{"compound": "a-HfO2 with a surface OH coverage of 6.7 per nm²", "system": "reaction O-H* + HfCp(OMe)3 → O-Hf(OMe)3* + CpH (HfCp(OMe)3 = (cyclopentadienyl)trimethoxohafnium) at a full inhibitor layer of butanethiol (bound by BuSH + OH* → C4H9S* + H2O; 3.3 per nm²), less one molecule per cell,, supercell area of 1.19 nm²", "method": "r²SCAN+rVV10", "remark": "one patch of a glass that a learned potential made", "H–C distance between the reacting atoms in the transition state [Å]": 1.35, "Hf–O distance between the reacting atoms in the transition state [Å]": 2.03, "O–H distance between the reacting atoms in the transition state [Å]": 1.29, "shortest reacting Hf–C bond distance in the transition-state structure, of 5 [Å]": 2.74, "reacting hafnium–carbon distance at the transition state, longest of 5 [Å]": 3.74}